Calculated properties

crystal & symmetry & system & functional & surface energy per unit area [J/m2] \\
\hline
Au2HfAl (111) & Fm-3m & alternate slab termination & r2SCAN+rVV10 & 1.54 \\